DFT results

SnGe7 (P-43m), (100) surface
functional: r2SCAN+rVV10
surface energy: 1.14 J m-2

monoclinic RuTaO5 (No. 10)
functional: DFT-r2SCAN
maximum local magnetic moment: 0.63 μB
Js: 0.00 T
FM stabilisation energy against the most favourable competing order: -56 meV per magnetic atom

Ba2BiAlO6 (R-3m)
functional: DFT-r2SCAN
rigidity modulus: 45 GPa
Young modulus: 119 GPa

Y2PdGe6 (C2/m), (221) surface
functional: DFT-r2SCAN
work function φ: 4.11 eV